First-principles data

[r2SCAN+rVV10 with HSE06 band edges] P4/mmm TiAl(110) on P21/c SrNb2O6(011) (remark: this method failed a lab check: a barrier's change between two metals on one substrate): electron injection barrier = 0.541 eV, hole injection barrier = 3.97 eV
[a dielectric-dependent hybrid with spin–orbit coupling] BaTiO₃/Ba₀.₅Sr₀.₅TiO₃ (substrate: Ba₀.₅Sr₀.₅TiO₃(001)) (remark: this method failed a lab check: barrier for electrons): conduction band offset of Ba₀.₅Sr₀.₅TiO₃ with respect to BaTiO₃ = 0.0825 eV
[r2SCAN+rVV10] Fm-3m Cu(100) on I41/a CaWO4(001) (remark: this method failed a lab check: work of separation): W_sep = 0.721 J/m^2
[r2SCAN+rVV10] Si₂N₂O(010) covered by hexagonal C(0001): shortest film–substrate distance = 3.06 angstrom, interface dipole (ID) = -0.429 eV
[r2SCAN+rVV10 with HSE06 band edges] BaB₂O₄(11-20) deposited on cubic GeTe(111): valence band offset of BaB₂O₄ with respect to GeTe = -4.16 eV, conduction band offset of BaB₂O₄ with respect to GeTe = 2.28 eV
[r2SCAN+rVV10] V₃Sn(100) covered by δ-NbN(100): W_sep = 2.98 J/m^2, shortest film–substrate distance = 2.01 angstrom, contact potential difference Φ(NbN) − Φ(V₃Sn) = -0.814 eV
[r2SCAN+rVV10] P63/mmc Cd(0001) on P63/mmc Ti(0001): W_sep = 2.68 J/m^2, shortest film–substrate distance = 3.00 angstrom, contact potential difference Φ(Cd) − Φ(Ti) = -0.768 eV
[r2SCAN+rVV10] GeSb₂Te₄(0001) covered by rhombohedral Al₂O₃(0001): W_sep = 0.384 J/m^2, shortest film–substrate distance = 2.90 angstrom, interface dipole (ID) = 0.692 eV
[r2SCAN+rVV10] MoSe₂(0001) covered by InGaP₂(100) [zincblende (110)], lattice match 2: W_sep = 0.297 J/m^2, shortest film–substrate distance = 3.34 angstrom, interface dipole (ID) = 0.100 eV
[r2SCAN+rVV10 with HSE06 band edges] KBiS₂(10-14) deposited on TlBiS₂(10-14): valence band offset of KBiS₂ with respect to TlBiS₂ = -1.08 eV, conduction band offset of KBiS₂ with respect to TlBiS₂ = 0.217 eV
[r2SCAN+rVV10 with HSE06 band edges] Fm-3m Pt(111) on I41/amd GdVO4(100) (remark: this method failed a lab check: a barrier's change between two metals on one substrate; 4f levels left out): electron injection barrier = 1.12 eV, hole injection barrier = 3.34 eV
[r2SCAN+rVV10] Im-3m Li(100) on Fm-3m Co2MnGa(111), fit 3: W_sep = 2.40 J/m^2, shortest film–substrate distance = 2.36 angstrom, contact potential difference Φ(Li) − Φ(Co₂MnGa) = -1.14 eV
[r2SCAN+rVV10 with HSE06 band edges] ZnPS₃/phosphorene bilayer: conduction band offset of ZnPS₃ with respect to phosphorene = 0.499 eV
[r2SCAN+rVV10 with HSE06 band edges] F-43m ZnS(100) on Pnma GdScO3(100), fit 2 (remark: 4f levels left out): valence band offset of ZnS with respect to GdScO₃ = 1.80 eV, conduction band offset of ZnS with respect to GdScO₃ = -1.08 eV
[r2SCAN+rVV10] Zr₂InN(0001) covered by Li(111): W_sep = 1.87 J/m^2, shortest film–substrate distance = 2.84 angstrom, contact potential difference Φ(Li) − Φ(Zr₂InN) = -1.66 eV
[r2SCAN+rVV10] HfSiO₄(100) covered by TiO₂(110) (P4₂/mnm): W_sep = 0.767 J/m^2, shortest film–substrate distance = 2.08 angstrom, interface dipole (ID) = 0.484 eV